formula, symmetry, system, theory, static dielectric constant used in AMSET, ħω_po [meV]
half-Heusler ZrCoSb, -, -, phonons at Γ and the response to a field (r²SCAN), 26.3, 36
Sn2SiTe6, "C2/c, #15", "temperature: 600, bands: hse06, carriers: holes, doping: 19", phonons at Γ and the response to a field (r²SCAN+rVV10), 14.5, 11
HgGa4As4Se, "R3m, #160", -, phonons at Γ and the response to a field (r²SCAN+rVV10), 15.5, 14
BaMg2S3, "Immm, #71", -, phonons at Γ and the response to a field (r²SCAN), 14.4, 33
CsGaSe3, "P21/c, #14", -, phonons at Γ and the response to a field (r²SCAN+rVV10), 8.1, 11
MgZn2O3, "Cmc21, #36", -, phonons at Γ and the response to a field (r²SCAN), 7.6, 74
antiperovskite Ca3BiN, -, "temperature: 600, bands: hse06, carriers: electrons, doping: 19", phonons at Γ and the response to a field (r²SCAN), 24.1, 35
MgTe, F-43m, "temperature: 600, bands: hse06, carriers: electrons, doping: 19", phonons at Γ and the response to a field (r²SCAN), 7.3, 36
CaBi2Se4, R-3m, "temperature: 900, bands: hse06, carriers: electrons, doping: 19", phonons at Γ and the response to a field (r²SCAN+rVV10), 33.3, 21
ordered Cd0.5Zn0.5Te0.5Se0.5, "R3m, #160", -, phonons at Γ and the response to a field (r²SCAN+rVV10), 10.1, 25
ordered Mg0.4Hg0.2Zn0.4Se, "Cmc21, #36", "temperature: 600, bands: hse06, carriers: holes, doping: 19", phonons at Γ and the response to a field (r²SCAN+rVV10), 9.6, 23
CsAg(SeO4)2, C2/m, -, phonons at Γ and the response to a field (r²SCAN), 7.5, 22
ordered Mg0.25Zn0.75Te, "I-42m, #121", -, phonons at Γ and the response to a field (r²SCAN), 9.7, 27
sodium zinc orthosilicate, "Pc, #7", "temperature: 600, bands: hse06, carriers: electrons, doping: 19", phonons at Γ and the response to a field (r²SCAN), 5.8, 61
ordered CdSnSb0.5P1.5, "C2, #5", -, phonons at Γ and the response to a field (r²SCAN), 15.4, 33
Cd2ZnTe3, "Cc, #9", -, phonons at Γ and the response to a field (r²SCAN+rVV10), 10.5, 22
ordered BeGe0.5Si0.5P2, "I-4, #82", -, phonons at Γ and the response to a field (r²SCAN), 10.3, 54
ordered AgIn0.5Ga0.5Te2, "I-4, #82", -, phonons at Γ and the response to a field (r²SCAN), 12.3, 20
CuZn2AlTe4, I-42m, -, phonons at Γ and the response to a field (r²SCAN+rVV10), 10.3, 27
Li2SnSeS2, "Cmc21, #36", -, phonons at Γ and the response to a field (r²SCAN+rVV10), 7.5, 39
Ag2MgGeSe4, I-4, -, phonons at Γ and the response to a field (r²SCAN+rVV10), 9.5, 22
ordered Mg0.4Cd0.2Zn0.4Te, "C2, #5", "temperature: 900, bands: hse06, carriers: holes, doping: 19", phonons at Γ and the response to a field (r²SCAN+rVV10), 9.0, 26
Mg2InSbN4, "Pc, #7", "temperature: 900, bands: hse06, carriers: electrons, doping: 19", phonons at Γ and the response to a field (r²SCAN), 9.5, 78
ordered Mg0.5Zn0.5Te, "P-4m2, #115", -, phonons at Γ and the response to a field (r²SCAN), 8.9, 28
ordered ZnTe0.5S0.5, "I-42d, #122", "temperature: 600, bands: hse06, carriers: holes, doping: 19", phonons at Γ and the response to a field (r²SCAN+rVV10), 9.8, 34
CsPN2, Cmce, "temperature: 600, bands: hse06, carriers: holes, doping: 19", phonons at Γ and the response to a field (r²SCAN), 7.6, 41
monoclinic gallium(III) sulfide, "Cc, #9", -, phonons at Γ and the response to a field (r²SCAN), 9.3, 32
ottemannite tin sesquisulfide, -, "temperature: 600, carriers: holes, doping: 19", phonons at Γ and the response to a field (r²SCAN+rVV10), 19.0, 25
cristobalite-type boron arsenate, "I-4, #82", -, phonons at Γ and the response to a field (r²SCAN), 5.4, 98
BaSnGe3O9, "P-6c2, #188", -, phonons at Γ and the response to a field (r²SCAN), 8.8, 41
defect chalcopyrite mercury thiogallate, -, -, phonons at Γ and the response to a field (r²SCAN), 11.2, 24
bismuth indate, "Pna21, #33", -, phonons at Γ and the response to a field (r²SCAN), 45.1, 54